At the AM05 level, an atomically thin sheet of TiSn3S2Se6 shows an electron affinity of 5.90 eV.

At the PBEsol level, Mo-site Cr in rhombohedral Hf2MoFe3 intermetallic (space group R-3m) (substituted fraction x = 1/4) (remark: not the ground state) shows a length of lattice vector a of 5.021 angstrom, a c lattice constant of 11.58 angstrom, a mean dopant-site bond length (CN = 6) of 2.363 angstrom and an atomic volume change ΔΩ/Ω_0 of -1.455 %.

At the r2SCAN level, the (010) surface of CoNiAs (space group Pnma) (7.0 Å film) shows a work function Φ of 4.62 eV.

At the HSE06 level, Zr-site Ti in hexagonal zirconium molybdenum boride (Zr2MoB6) (space group P6/mmm) (substituted fraction x = 1/12) (remark: doubtful: it includes the strain energy of another functional's geometry) shows a substitution energy of -0.35 eV.

According to r2SCAN, a (100)-oriented surface of tetragonal scandium hafnium phosphide (Sc2HfP2) (space group P4/mbm) (13.8 Å thin film) has a mean NN distance of 2.633 angstrom, an extent of the slab's atomic coordinates along the surface normal of 12.57 angstrom and a minimum nearest-neighbour distance of 2.544 angstrom.

At the HSE12s level, orthorhombic Au3Ag4 intermetallic (space group Immm) shows a computed energy band gap of 0.00 eV.

At the vdW-DF3-opt1 level, monoclinic ordered InP0.5Sb0.5(010) (space group Cm) (10.9 Å thin film) shows an electron affinity of 4.24 eV.

At the HSE06 level, MgSe2 (space group Pnnm) shows a computed largest E_g near the Fermi energy of 2.013 eV and a computed highest occupied to lowest unoccupied eigenvalue gap of 2.013 eV.

At the rMS-RPBEl level, the (100) surface of CaPd2PAs (space group I4mm) (8.4 Å film) shows a N(E) within ~0.2 eV of E_F of 0.375 states/eV per atom.

According to r2SCAN+SOC, a neutral Yb vacancy in YbRh2 (space group Fd-3m) (24-atom cell) (remark: 4f moments left out) has a N(E) within ~0.4 eV of E_F of 1.026 states/eV per atom, a largest local spin magnetic moment μ_spin of 0.201 μ_B and a largest absolute orbital contribution to an atom's magnetic moment of 0.027 μ_B.

According to r2SCAN, a neutral Rh-on-Ti antisite in HfTiRh6 (space group P4/mmm) (32-atom cell) has a N(E) within ~0.4 eV of E_F of 0.835 states/eV per atom.

At the PBEsol+DMFT level, a (001)-oriented surface of tetragonal MnGaSn intermetallic (space group I4/mmm) (12.2 Å thin film) shows a computed energy band gap of 0.00 eV.

At the PBEsol level, a neutral vacant Ir site (site 3 of 3) in tetragonal Y2Ir4Ge3Si (space group P-4m2) (30-atom host supercell, chemical potentials taken from the elemental phases) shows a formation enthalpy of 1.40 eV.

At the vdW-DF2 level, N-site S in hexagonal potassium nitride (K3N) (space group P6_3/mcm) (substituted fraction x = 1/6) shows a N(E) within ~0.4 eV of E_F of 0.799 states/eV per atom.

At the BLYP+D3 level, rhombohedral sodium lutetium chloride (Na3LuCl6) (space group R-3) (remark: doubtful: it includes the strain energy of another functional's geometry) shows a ΔH_f of -2.35 eV/atom.

According to r2SCAN, trigonal Ta2Ti2Cu3 intermetallic (space group P3m1) has a N(E) within ~0.4 eV of E_F of 1.000 states/eV per atom, a shear modulus (VRH average) of 70.46 GPa, a Young's modulus E in the Hill approximation of 185.5 GPa, a mixing enthalpy with respect to P6/mmm Ta4Cu3 and P6/mmm Ti4Cu3 of -1.548 meV/atom, an isotropic Poisson ratio (VRH) of 0.316 and a v_L (polycrystal) of 5.004 km/s.

According to HSE06, the (010) surface of LaCu2F6 (space group C2/m) (4.1 Å film) (remark: doubtful) has a computed energy band gap of 0.46 eV.

At the PBEsol level, Pt5NiGe3 (space group Amm2) (remark: without LO-TO splitting) shows a highest phonon wavenumber at q = 0 (without LO–TO splitting) of 267 cm⁻¹.

According to PBEsol, hexagonal titanium iridium silicide (TiIrSi) (space group P-6m2) has a bulk modulus K of 226 GPa.

According to SevenNet-l3i5 (machine-learned potential), a neutral Y vacancy in Mg2YBiO6 (space group R3) (40-atom cell, from the pure elements) has a formation enthalpy of 12.65 eV.

According to PBEsol, CsRbY2Se4 (space group P-6m2) has a θ_D from the mean sound velocity of 231.6 K.

At the PBEsol+DMFT level, a (001)-oriented surface of tetragonal Zr2Nb intermetallic (space group P4/nmm) (11.3 Å thin film) shows a computed energy band gap of 0.00 eV.

According to PBEsol, a (11-20)-oriented surface of trigonal strontium lead telluride (SrPb2Te3) (space group P-3m1) (11.5 Å thin film) has an E_vac − E_VBM of 4.39 eV.

At the r2SCAN+SOC level, a (100)-oriented surface of tetragonal SrPd2Au4 intermetallic (space group I4/mmm) (10.4 Å thin film) shows a N(E) within ~0.2 eV of E_F of 0.366 states/eV per atom.

According to HSE06, an atomically thin sheet of Bi4Sb2SeTe8 has an E_vac − E_VBM of 5.53 eV.

At the HSE12s level, Mn-site Bi in monoclinic H2MnSeO5 (space group C2/c) (substituted fraction x = 1/4) (remark: not the ground state; doubtful) shows a computed largest E_g near the Fermi energy of 2.287 eV.

At the MACE-MPA-0 (machine-learned potential) level, the (100) surface of ScZr2Au6 (space group C2/m) (8.6 Å film) shows a surface energy γ of 1.57 J/m².

At the r2SCAN level, orthorhombic CuFeCoSnGe (space group Pmma) (remark: doubtful: the cell and its end members may not have kept one structure) shows a mixing enthalpy with respect to Pmma CuFeCoGe2 and Pmma CuFeCoSn2 of -9.137 meV/atom.

According to HSE06, a (100)-oriented surface of monoclinic NbW4 intermetallic (space group C2/m) (6.5 Å thin film) has a work function Φ of 4.33 eV.

At the rev-vdW-DF2 level, Nb-site Hf (site 5 of 5) in monoclinic ordered NbAs0.5P0.5 (space group C2) (substituted fraction x = 1/16) (remark: doubtful: it includes the strain energy of another functional's geometry) shows a substitution energy of -0.37 eV.

At the HSE06 level, a neutral vacant I site in tetragonal silver copper iodide (AgCu2I4) (space group P-42m) (28-atom host supercell, chemical potentials taken from the elemental phases) (remark: doubtful: it includes the strain energy of another functional's geometry) shows a formation enthalpy of 0.32 eV.

At the DSH level, thortveitite-type manganese pyrophosphate (remark: not the ground state) shows a computed largest E_g near the Fermi energy of 6.900 eV, a computed highest occupied to lowest unoccupied eigenvalue gap of 6.900 eV and a largest local spin magnetic moment μ_spin of 4.524 μ_B.